Computed values

crystal; space group; functional; result
Y5Rh4Ir; P4/mmm, #123; DFT (r2SCAN); "absorption cross section per particle volume (C_abs/V) for a small sphere immersed in water, 400 to 700 nm 24 μm²/μm³; absorption cross section per particle volume (C_abs/V) for a small sphere immersed in water, 700 to 1350 nm 5.5 μm²/μm³"
TaVRuAl; F-43m; DFT (r2SCAN); "interband absorption onset energy 1.25 eV; percentage of solar radiation absorbed by an opaque slab 48 %; visible light transmittance of a 10 nm film 15 %; mean imaginary dielectric constant ε₂ due to interband transitions at wavelengths of 800 to 2500 nm 1.9"
NaCePd2In4; Amm2; DFT (r2SCAN); "average Bader volume per Na atom 9.4 Å³; average Bader volume per Ce atom 22.9 Å³; average Bader volume per Pd atom 24.1 Å³; average Bader volume per In atom 25.2 Å³"
Cr3(P2O7)2; P2_1/c, #14; hybrid DFT (HSE06); calculated bandgap 0.46 eV